Task: estimate the an optimally tuned hybrid (PBE-based, with a spin-orbit correction) result for Cs6RbSiAs7S15 (P-1).
Answer: theoretical difference between the minimum direct gap and the fundamental gap with the optimally tuned hybrid functional 0.09 eV

Task: estimate the an optimally tuned hybrid (PBE-based, with a spin-orbit correction) result for Zn2H2O (I-4m2).
Answer: theoretical difference between the minimum direct gap and the fundamental gap with the optimally tuned hybrid functional 0.67 eV

Q: What does an optimally tuned hybrid (PBE-based, with a spin-orbit correction) give for LiCuSc2Se4 (Pm)?
A: The theoretical difference between the minimum direct gap and the fundamental gap with the optimally tuned hybrid functional is 0.25 eV.

Task: estimate the an optimally tuned hybrid (PBE-based) result for normal spinel MgAl2O4.
Answer: theoretical difference between the minimum direct gap and the fundamental gap with the optimally tuned hybrid functional 0.01 eV, SR exact-exchange weight from optimal tuning 36.0 % and spread Ω of the Wannier function used in the optimal tuning 0.85 Å²

Q: What does an optimally tuned hybrid (PBE-based, with a spin-orbit correction) give for CaLu2ZrSeS5 (Cm)?
A: The theoretical difference between the minimum direct gap and the fundamental gap with the optimally tuned hybrid functional is 0.46 eV.

Q: What does an optimally tuned hybrid (PBE-based, with a spin-orbit correction) give for Mg7Ge9O24 (P1)?
A: The theoretical difference between the minimum direct gap and the fundamental gap with the optimally tuned hybrid functional is 0.21 eV.

Task: estimate the an optimally tuned hybrid (PBE-based, with a spin-orbit correction) result for CuMg4V3O12 (I-42d).
Answer: theoretical difference between the minimum direct gap and the fundamental gap with the optimally tuned hybrid functional 0.04 eV

Q: What does an optimally tuned hybrid (PBE-based, with a spin-orbit correction) give for Sr2ThSi4O12 (P4/nbm)?
A: The theoretical difference between the minimum direct gap and the fundamental gap with the optimally tuned hybrid functional is 0.00 eV.

Task: estimate the an optimally tuned hybrid (PBE-based, with a spin-orbit correction) result for LiSr3AlSb2Se2 (P2/m).
Answer: theoretical difference between the minimum direct gap and the fundamental gap with the optimally tuned hybrid functional 0.10 eV

Task: estimate the an optimally tuned hybrid (PBE-based, with a spin-orbit correction) result for wurtzite AlAs (P63mc).
Answer: theoretical difference between the minimum direct gap and the fundamental gap with the optimally tuned hybrid functional 0.17 eV

Task: estimate the an optimally tuned hybrid (PBE-based, with a spin-orbit correction) result for CdZn3O4 (Pmn2_1).
Answer: theoretical difference between the minimum direct gap and the fundamental gap with the optimally tuned hybrid functional 0.00 eV

Task: estimate the an optimally tuned hybrid (PBE-based, with a spin-orbit correction) result for CaMg2Zr3N6 (P-3m1).
Answer: theoretical difference between the minimum direct gap and the fundamental gap with the optimally tuned hybrid functional 0.68 eV